Computed values

Formula & Symmetry & Method & Result \\
\hline
ZrZnSi & Pnma & DFT-r2SCAN & average net Bader charge per Zr atom 1.37 e; average net Bader charge per Zn atom -0.26 e; average net Bader charge per Si atom -1.11 e \\
tetragonal Hf4 In3 Nb1 & P4/mmm, No. 123 & DFT-r2SCAN & average net Bader charge per Hf atom 0.80 e; average net Bader charge per Nb atom -0.54 e; average net Bader charge per In atom -0.89 e \\